[mBEEF] Ba3BeN2Se (P4/mmm, #123): formation energy per atom = -1.07 eV/atom
[N12] AuZr (P4/mmm, #123), constrained to the TiAu lattice: resistivity–mean free path product in the basal plane = 5.323 10⁻¹⁶ Ω m², product of resistivity and electron mean free path along the c direction = 7.318 10⁻¹⁶ Ω m²